Simulation summary

r²SCAN run on Hf5Ga3Si (space group P63/mcm) finished: total magnetic moment per atom = 0.00 μB per atom
PySCF (B3LYP, small basis) run on GeH2[N(CH3)2]2 precursor at 130 °C finished: ETS(oxide) = 0.20 eV, reaction energy on the oxide surface = -0.50 eV, log₁₀(selectivity for oxide) = 8.50, log₁₀ of the coated fraction of the slower-reacting surface = -8.02